With r²SCAN+rVV10 shifted to the HSE06 gap, we obtain for Rb2InPuCl6 (P21/c) a refractive index in the long-wavelength limit of 1.71, an ε_∞ of 2.93, an index of refraction n for 589 nm light of 1.74, a Δn(λ → ∞) of 0.008, a birefringence at 589 nm of 0.009 and an Abbe number V_d of 31.